| Compound | Space group | System | experimental value | Theory | Remark | me* [m_0] |
|---|---|---|---|---|---|---|
| zircon lutetium orthovanadate | - | -3% isotropic strain within the (001) plane | - | HSE06 | - | 1.07 |
| In2Ga2Te3Se3 | Cm | - | - | PBEsol+D3 | doubtful: the gap is so narrow that the bands may be inverted | 0.09 |
| Ba2CoZnO2S2 | P3m1 | - | - | v2-sregTM | - | 2.87 |
| Cs2SiS3 | C2/m | +1% uniaxial strain along [100] | - | HSE06 | - | 1.33 |
| orthorhombic Mg1 O5 V2 | Cmcm | pressure: 12 GPa | - | r2SCAN | - | 2.37 |
| trigonal Hf1 S1 Se5 Sn2 | P3m1 | - | - | LAK | - | 0.44 |
| triclinic C6H8O4 | P1 | - | - | TASK | doubtful | 3.12 |
| trigonal Hg1 Pb1 Se2 | P3m1 | - | - | mTASK | - | 0.19 |
| orthorhombic Br3 F1 | Cmc21 | pressure: 4 GPa | - | rev-vdW-DF2 | - | 0.35 |
| trigonal zinc oxide | P3m1 | (0001)-plane biaxial strain: +3.6%, cell clamped out of plane | unstrained ZnO (P63mc): electron mass 0.28 m_e (density-of-states) | PBEsol | - | 0.11 |
| orthorhombic Mo1 Nb2 O8 | Cmm2 | pressure: 2.5 GPa | - | r2SCAN | doubtful | 1.48 |
| LiICl2 | P63/mmc | at 0.5 GPa | - | N12-SX | - | 0.55 |